Calculated properties

formula; space group; case; method; volume [Å³ per atom]
Pt4AlGa3Ge4; P-43m; -; PET-OMat-S (machine-learned potential); 18.2
Ni₄Co₄AsP₃; I4mm; -; vdW-DF2; 12.7
Al₃GaN₄; P3m1; external pressure of 15 GPa; DFT (PBEsol); 10.0
CoGe2; Cmce; +1.5% biaxial strain in the (100) plane; DFT-LDA; 13.9
LuAu4; I4/mmm; -; mBEEF; 19.2
MoZr₄; C2/m; -; EAM (force field); 21.2
SnMgSe₂; P3m1; -; r2SCAN meta-GGA; 28.1
In2PbI6; R3; -; vdW-DF3-opt2; 40.8